DFT results

Compound & Space group & Case & Theory & Remark & Result \\
\hline
tetragonal GaAuMg$_2$Se$_4$ & I$\bar{4}$2m & (100) facet, 5.9-Å-thick slab & r2SCAN & - & conduction band minimum below the vacuum level 4.22 eV \\
MoInO4 & P21/c & (001) surface, 3.6 Å film & PBEsol+SOC & - & surface energy σ 0.77 J m⁻² \\
monoclinic Ga$_4$ZnMgSe$_6$Te$_2$ & C2 & - & HSE06 & - & atomic volume 26.6 Å3/atom \\
orthorhombic Ni$_4$GdSi & Cmmm & - & HSE06 & - & atomic volume 13.6 Å3/atom \\
tetragonal Al$_5$Rh$_2$Hf & I4/mmm & neutral hafnium on the aluminum site (HfAl) (13-fold site), 40-atom host supercell, chemical potentials taken from the elemental phases & r2SCAN & - & E$_{form}$ 0.74 eV \\
rhombohedral Nb$_6$C$_3$N & R3 & neutral niobium vacancy (VNb) (site 1 of 2), 40-site supercell & r2SCAN & - & mean outward relaxation of the nearest neighbours around the defect 0.008 Å; maximum change in position of a host atom 0.078 Å \\
monoclinic GaInP$_2$ & Cm & (010) facet, 4.0-Å-thick slab & HSE06 & - & surface energy σ 0.57 J m⁻² \\
trigonal tantalum disilicide (TaSi$_2$) & P3$_1$12 & - & mBEEF & - & DOS near E$_F$ (about ±0.4 eV) 0.292 states/eV per atom \\
trigonal NiRhRu$_4$ & P3m1 & (11$\bar{2}$0) facet, 6.7-Å-thick slab & PBEsol & - & surface energy σ 3.39 J m⁻² \\
rhombohedral Pt$_3$RhBa$_8$ & R$\bar{3}$m & neutral barium self-interstitial (Ba$_{i}$), 24-atom host supercell, chemical potentials taken from the elemental phases & PBEsol & - & E$_{form}$ 1.55 eV \\
PbSn2Te3 & Immm & (100) surface, 4.5 Å film & WC & - & conduction band minimum below the vacuum level 3.58 eV \\
IrIn2O6 & Pnnm & - & r2SCAN & - & ΔH$_f$ -1.23 eV/atom \\
orthorhombic InCuAg$_3$ & Pnma & (100) facet, 3.5-Å-thick slab & r2SCAN & - & nearest-neighbor distance averaged over all atoms 2.661 Å; separation of the film's two opposite outermost atomic planes 2.467 Å; separation of the closest pair of atoms 2.332 Å \\
monoclinic Li$_2$TeS$_3$ & P2$_1$/c & (001) facet, 3.8-Å-thick slab & rMS-RPBEl & - & ionization potential 5.79 eV \\
trigonal NiCo$_3$Rh$_2$ & P3m1 & (11$\bar{2}$0) facet, 5.1-Å-thick slab & SevenNet-0 (machine-learned potential) & - & surface energy σ 2.14 J m⁻² \\
TlHgCl & - & (100) film, ≈9-Å-thick layer, indices in the ordered crystal's lattice basis & HSE06 & - & computed band gap 1.50 eV \\
triclinic PtNb$_5$ & P$\bar{1}$ & - & PBEsol & - & B$_0$ 206 GPa \\
rhombohedral In$_4$NAs$_2$Sb & R3m & neutral nitrogen on the arsenic site (NAs) (site 1 of 2), 32-atom host supercell, chemical potentials taken from the elemental phases & PBEsol & - & E$_{form}$ 1.22 eV \\
trigonal W$_3$TaSe$_7$Te & P3m1 & - & r2SCAN & doubtful: the cells may be in different spin or electronic states, so their differences needn't come from the stated change & DOS near E$_F$ (about ±0.4 eV) 0.244 states/eV per atom \\
cubic IrNaK$_2$H$_6$ & Fm$\bar{3}$m & (110) facet, 8.5-Å-thick slab & PBEsol & - & conduction band minimum below the vacuum level 2.36 eV \\
monoclinic Sn$_5$Au$_3$Ni$_3$La$_3$Sb & P2 & distant dopant pair & BLYP & - & DOS near E$_F$ (about ±0.4 eV) 0.438 states/eV per atom \\
orthorhombic AlLa & Cmcm & - & LDA & - & DOS near E$_F$ (about ±0.4 eV) 0.682 states/eV per atom \\
monoclinic CoCaF$_5$ & C2/c & neutral fluorine vacancy (VF) (site 3 of 3), 28-site supercell & HSE06 & not the ground state & net spin magnetisation per cell 15 μB; highest spin moment of any atom 3.319 μB \\
orthorhombic Zn$_4$HgS$_3$Se$_2$ & Imm2 & (100) facet, 7.9-Å-thick slab & r2SCAN & - & computed direct gap E$_g$,dir 1.855 eV \\